- Sc2Pd [Fd-3m], r2SCAN lattice parameters and atomic positions: r2SCAN with spin–orbit coupling + Boltzmann transport with a constant mean free path (remark: the same calculation in r2SCAN missed its lab check; it has a gap, or nearly one, in some functional, so may be no metal) ordinary weak-field Hall coefficient at 295 K (negative if electron-like) 8.92 ×10⁻¹⁰ m³/C
- CaBe2Ge2-type SrPd2Sb2, r2SCAN lattice parameters and atomic positions: r2SCAN + Boltzmann transport with a constant relaxation time (remark: this method missed its lab check on Hall coefficients for a constant mean free path; so anisotropic that a polycrystal's value can lie far from the mean) ordinary weak-field Hall coefficient at 295 K (negative if electron-like) (field along a) 4.03 ×10⁻¹⁰ m³/C, ordinary weak-field Hall coefficient at 295 K (negative if electron-like) (field along c) -1.93 ×10⁻¹⁰ m³/C, ordinary weak-field Hall coefficient at 295 K (negative if electron-like) (averaged over directions) 2.04 ×10⁻¹⁰ m³/C
- YCuPb [P63mc], r2SCAN structure: PBEsol + Boltzmann transport with a constant mean free path (remark: the same calculation in r2SCAN missed its lab check; the mean Hall coefficient's sign depends on the scattering that is assumed; so anisotropic that a polycrystal's value can lie far from the mean) ordinary weak-field Hall coefficient at 295 K (negative if electron-like) (field along a) -25.0 ×10⁻¹⁰ m³/C, ordinary weak-field Hall coefficient at 295 K (negative if electron-like) (field along c) 4.31 ×10⁻¹⁰ m³/C, ordinary weak-field Hall coefficient at 295 K (negative if electron-like) (averaged over directions) -15.2 ×10⁻¹⁰ m³/C
- MAX-phase Ti2GeC, r2SCAN lattice parameters and atomic positions: LAK + Boltzmann transport with a constant mean free path (remark: the same calculation in r2SCAN missed its lab check; a component's sign depends on the scattering that is assumed) ordinary weak-field Hall coefficient at 295 K (negative if electron-like) (field along a) -1.54 ×10⁻¹⁰ m³/C, ordinary weak-field Hall coefficient at 295 K (negative if electron-like) (field along c) -1.97 ×10⁻¹⁰ m³/C, ordinary weak-field Hall coefficient at 295 K (negative if electron-like) (averaged over directions) -1.68 ×10⁻¹⁰ m³/C
- AlB2-type ZrB2 [P6/mmm], r2SCAN structure: r2SCAN with spin–orbit coupling + Boltzmann transport with a constant relaxation time (remark: the same calculation in r2SCAN missed its lab check on Hall coefficients for a constant mean free path) ordinary weak-field Hall coefficient at 295 K (negative if electron-like) (field along a) -23.0 ×10⁻¹⁰ m³/C, ordinary weak-field Hall coefficient at 295 K (negative if electron-like) (field along c) -13.9 ×10⁻¹⁰ m³/C, ordinary weak-field Hall coefficient at 295 K (negative if electron-like) (averaged over directions) -20.0 ×10⁻¹⁰ m³/C
- Y5Ge3 [P6_3/mcm], r2SCAN lattice parameters and atomic positions: HSE06 + Boltzmann transport with a constant relaxation time (remark: the same calculation in r2SCAN missed its lab check on Hall coefficients for a constant mean free path) ordinary weak-field Hall coefficient at 295 K (negative if electron-like) (field along a) -18.1 ×10⁻¹⁰ m³/C, ordinary weak-field Hall coefficient at 295 K (negative if electron-like) (field along c) -16.6 ×10⁻¹⁰ m³/C, ordinary weak-field Hall coefficient at 295 K (negative if electron-like) (averaged over directions) -17.6 ×10⁻¹⁰ m³/C
- SrPdAs [P63/mmc], r2SCAN structure: LAK + Boltzmann transport with a constant mean free path (remark: the same calculation in r2SCAN missed its lab check; so anisotropic that a polycrystal's value can lie far from the mean) ordinary weak-field Hall coefficient at 295 K (negative if electron-like) (field along a) 11.8 ×10⁻¹⁰ m³/C, ordinary weak-field Hall coefficient at 295 K (negative if electron-like) (field along c) 4.72 ×10⁻¹⁰ m³/C, ordinary weak-field Hall coefficient at 295 K (negative if electron-like) (averaged over directions) 9.41 ×10⁻¹⁰ m³/C
- Nb5Se4 [I4/m], r2SCAN lattice parameters and atomic positions: r2SCAN with spin–orbit coupling + Boltzmann transport with a constant relaxation time (remark: the same calculation in r2SCAN missed its lab check on Hall coefficients for a constant mean free path) ordinary weak-field Hall coefficient at 295 K (negative if electron-like) (field along a) -1.50 ×10⁻¹⁰ m³/C, ordinary weak-field Hall coefficient at 295 K (negative if electron-like) (field along c) -7.31 ×10⁻¹⁰ m³/C, ordinary weak-field Hall coefficient at 295 K (negative if electron-like) (averaged over directions) -3.44 ×10⁻¹⁰ m³/C
- La2Ir3Ge5 [Ibam], r2SCAN-optimized geometry with lattice parameters c < a < b: PBEsol + Boltzmann transport with a constant mean free path (remark: the same calculation in r2SCAN missed its lab check) ordinary weak-field Hall coefficient at 295 K (negative if electron-like) (field along a) 3.37 ×10⁻¹⁰ m³/C, ordinary weak-field Hall coefficient at 295 K (negative if electron-like) (field along b) -0.914 ×10⁻¹⁰ m³/C, ordinary weak-field Hall coefficient at 295 K (negative if electron-like) (field along c) 10.2 ×10⁻¹⁰ m³/C, ordinary weak-field Hall coefficient at 295 K (negative if electron-like) (averaged over directions) 4.23 ×10⁻¹⁰ m³/C
- PtTe [R-3m], r2SCAN lattice parameters and atomic positions: LAK + Boltzmann transport with a constant relaxation time (remark: the same calculation in r2SCAN missed its lab check on Hall coefficients for a constant mean free path; without dispersion, so weakly bound layers or chains may lie too far apart) ordinary weak-field Hall coefficient at 295 K (negative if electron-like) (field along a) 1.63 ×10⁻¹⁰ m³/C, ordinary weak-field Hall coefficient at 295 K (negative if electron-like) (field along c) 1.96 ×10⁻¹⁰ m³/C, ordinary weak-field Hall coefficient at 295 K (negative if electron-like) (averaged over directions) 1.74 ×10⁻¹⁰ m³/C
- SrNiGe2 [Cmcm], r2SCAN-optimized geometry with lattice parameters c < a < b: r2SCAN with spin–orbit coupling + Boltzmann transport with a constant mean free path (remark: the same calculation in r2SCAN missed its lab check; a component's sign depends on the scattering that is assumed; so anisotropic that a polycrystal's value can lie far from the mean) ordinary weak-field Hall coefficient at 295 K (negative if electron-like) (field along a) 2.48 ×10⁻¹⁰ m³/C, ordinary weak-field Hall coefficient at 295 K (negative if electron-like) (field along b) -0.363 ×10⁻¹⁰ m³/C, ordinary weak-field Hall coefficient at 295 K (negative if electron-like) (field along c) 0.840 ×10⁻¹⁰ m³/C, ordinary weak-field Hall coefficient at 295 K (negative if electron-like) (averaged over directions) 0.985 ×10⁻¹⁰ m³/C
- LaIr5 [P6/mmm], r2SCAN lattice parameters and atomic positions: LAK + Boltzmann transport with a constant mean free path (remark: the same calculation in r2SCAN missed its lab check) ordinary weak-field Hall coefficient at 295 K (negative if electron-like) (field along a) 1.20 ×10⁻¹⁰ m³/C, ordinary weak-field Hall coefficient at 295 K (negative if electron-like) (field along c) 2.35 ×10⁻¹⁰ m³/C, ordinary weak-field Hall coefficient at 295 K (negative if electron-like) (averaged over directions) 1.58 ×10⁻¹⁰ m³/C
- CaGaGe [P6_3/mmc], r2SCAN lattice parameters and atomic positions: PBEsol + Boltzmann transport with a constant mean free path (remark: the same calculation in r2SCAN missed its lab check; the mean Hall coefficient's sign depends on the scattering that is assumed; so anisotropic that a polycrystal's value can lie far from the mean) ordinary weak-field Hall coefficient at 295 K (negative if electron-like) (field along a) -11.8 ×10⁻¹⁰ m³/C, ordinary weak-field Hall coefficient at 295 K (negative if electron-like) (field along c) -3.09 ×10⁻¹⁰ m³/C, ordinary weak-field Hall coefficient at 295 K (negative if electron-like) (averaged over directions) -8.89 ×10⁻¹⁰ m³/C
- SrNi3Ge2 [P6_3/mmc], r2SCAN lattice parameters and atomic positions: HSE06 + Boltzmann transport with a constant mean free path (remark: the same calculation in r2SCAN missed its lab check; so anisotropic that a polycrystal's value can lie far from the mean) ordinary weak-field Hall coefficient at 295 K (negative if electron-like) (field along a) 5.87 ×10⁻¹⁰ m³/C, ordinary weak-field Hall coefficient at 295 K (negative if electron-like) (field along c) 0.306 ×10⁻¹⁰ m³/C, ordinary weak-field Hall coefficient at 295 K (negative if electron-like) (averaged over directions) 4.01 ×10⁻¹⁰ m³/C
- Sr2PbGe2 [Cmmm], r²SCAN geometry, a < c < b setting: PBEsol + Boltzmann transport with a constant mean free path (remark: the same calculation in r2SCAN missed its lab check; a component's sign depends on the scattering that is assumed) ordinary weak-field Hall coefficient at 295 K (negative if electron-like) (field along a) 2.38 ×10⁻¹⁰ m³/C, ordinary weak-field Hall coefficient at 295 K (negative if electron-like) (field along b) 0.007 ×10⁻¹⁰ m³/C, ordinary weak-field Hall coefficient at 295 K (negative if electron-like) (field along c) 4.79 ×10⁻¹⁰ m³/C, ordinary weak-field Hall coefficient at 295 K (negative if electron-like) (averaged over directions) 2.40 ×10⁻¹⁰ m³/C
- YCo2B2 [I4/mmm], r2SCAN lattice parameters and atomic positions: LAK + Boltzmann transport with a constant mean free path (remark: the same calculation in r2SCAN missed its lab check) ordinary weak-field Hall coefficient at 295 K (negative if electron-like) (field along a) 1.84 ×10⁻¹⁰ m³/C, ordinary weak-field Hall coefficient at 295 K (negative if electron-like) (field along c) 2.17 ×10⁻¹⁰ m³/C, ordinary weak-field Hall coefficient at 295 K (negative if electron-like) (averaged over directions) 1.95 ×10⁻¹⁰ m³/C
- C40 tantalum disilicide, r2SCAN lattice parameters and atomic positions: LAK + Boltzmann transport with a constant relaxation time (remark: the same calculation in r2SCAN missed its lab check on Hall coefficients for a constant mean free path; the mean Hall coefficient's sign depends on the scattering that is assumed) ordinary weak-field Hall coefficient at 295 K (negative if electron-like) (field along a) -1.66 ×10⁻¹⁰ m³/C, ordinary weak-field Hall coefficient at 295 K (negative if electron-like) (field along c) 3.73 ×10⁻¹⁰ m³/C, ordinary weak-field Hall coefficient at 295 K (negative if electron-like) (averaged over directions) 0.139 ×10⁻¹⁰ m³/C
- Ti3Ni4 [R-3], r2SCAN lattice parameters and atomic positions: LAK + Boltzmann transport with a constant mean free path (remark: the same calculation in r2SCAN missed its lab check) ordinary weak-field Hall coefficient at 295 K (negative if electron-like) (field along a) 2.38 ×10⁻¹⁰ m³/C, ordinary weak-field Hall coefficient at 295 K (negative if electron-like) (field along c) 1.65 ×10⁻¹⁰ m³/C, ordinary weak-field Hall coefficient at 295 K (negative if electron-like) (averaged over directions) 2.13 ×10⁻¹⁰ m³/C
- LuZnSn2 [P4/nmm], r2SCAN structure: r2SCAN + Boltzmann transport with a constant mean free path (remark: this method missed its lab check) ordinary weak-field Hall coefficient at 295 K (negative if electron-like) (field along a) 3.03 ×10⁻¹⁰ m³/C, ordinary weak-field Hall coefficient at 295 K (negative if electron-like) (field along c) 2.10 ×10⁻¹⁰ m³/C, ordinary weak-field Hall coefficient at 295 K (negative if electron-like) (averaged over directions) 2.72 ×10⁻¹⁰ m³/C
- YAuAl [Pnma], at the r2SCAN equilibrium geometry, lattice constants ordered b < a < c: LAK + Boltzmann transport with a constant mean free path (remark: the same calculation in r2SCAN missed its lab check; a component's sign depends on the scattering that is assumed; so anisotropic that a polycrystal's value can lie far from the mean) ordinary weak-field Hall coefficient at 295 K (negative if electron-like) (field along a) 4.69 ×10⁻¹⁰ m³/C, ordinary weak-field Hall coefficient at 295 K (negative if electron-like) (field along b) -2.76 ×10⁻¹⁰ m³/C, ordinary weak-field Hall coefficient at 295 K (negative if electron-like) (field along c) 2.40 ×10⁻¹⁰ m³/C, ordinary weak-field Hall coefficient at 295 K (negative if electron-like) (averaged over directions) 1.44 ×10⁻¹⁰ m³/C
- NiAs-type lanthanum monoiodide, r2SCAN lattice parameters and atomic positions: r2SCAN with spin–orbit coupling + Boltzmann transport with a constant mean free path (remark: the same calculation in r2SCAN missed its lab check; the structure isn't fully relaxed; without dispersion, so weakly bound layers or chains may lie too far apart; so anisotropic that a polycrystal's value can lie far from the mean) ordinary weak-field Hall coefficient at 295 K (negative if electron-like) (field along a) -9.07 ×10⁻¹⁰ m³/C, ordinary weak-field Hall coefficient at 295 K (negative if electron-like) (field along c) -8.91 ×10⁻¹⁰ m³/C, ordinary weak-field Hall coefficient at 295 K (negative if electron-like) (averaged over directions) -9.02 ×10⁻¹⁰ m³/C
- L12 MgAg3 [Pm-3m], r2SCAN lattice parameters and atomic positions: LAK + Boltzmann transport with a constant relaxation time (remark: the same calculation in r2SCAN missed its lab check on Hall coefficients for a constant mean free path) ordinary weak-field Hall coefficient at 295 K (negative if electron-like) -0.545 ×10⁻¹⁰ m³/C
- Al5Mo [R-3c], r2SCAN structure: PBEsol + Boltzmann transport with a constant mean free path (remark: the same calculation in r2SCAN missed its lab check) ordinary weak-field Hall coefficient at 295 K (negative if electron-like) (field along a) -3.72 ×10⁻¹⁰ m³/C, ordinary weak-field Hall coefficient at 295 K (negative if electron-like) (field along c) -3.75 ×10⁻¹⁰ m³/C, ordinary weak-field Hall coefficient at 295 K (negative if electron-like) (averaged over directions) -3.73 ×10⁻¹⁰ m³/C
- YPd2Si [Pnma], r2SCAN structure, axes c < b < a: r2SCAN with spin–orbit coupling + Boltzmann transport with a constant relaxation time (remark: the same calculation in r2SCAN missed its lab check on Hall coefficients for a constant mean free path; so anisotropic that a polycrystal's value can lie far from the mean) ordinary weak-field Hall coefficient at 295 K (negative if electron-like) (field along a) -12.1 ×10⁻¹⁰ m³/C, ordinary weak-field Hall coefficient at 295 K (negative if electron-like) (field along b) 3.15 ×10⁻¹⁰ m³/C, ordinary weak-field Hall coefficient at 295 K (negative if electron-like) (field along c) -7.10 ×10⁻¹⁰ m³/C, ordinary weak-field Hall coefficient at 295 K (negative if electron-like) (averaged over directions) -5.35 ×10⁻¹⁰ m³/C